Pb2TiZrO6 (Fm-3m, no. 225) by MACE-MPA-0 (machine-learned potential) -> enthalpy of formation -2.5 eV atom⁻¹